{"compound": "moskvinite-(Y) (KNa2YSi6O15)", "system": "at 300 K", "method": "r²SCAN", "phonon frequency below which 50% of the heat is carried for a grain size of 100 nm [cm-1]": 64}